First-principles data

Q: What does LAK on r²SCAN geometries give for a Zn atom (bonded to 5 O at 2.03 to 2.35 Å) in amorphous form of InGaZnO4 (quenched sample no. 5, free of defects) (remark: such values missed their lab check; a learned potential made the glass)?
A: The zinc-67 quadrupolar coupling C_Q is -7.6 MHz.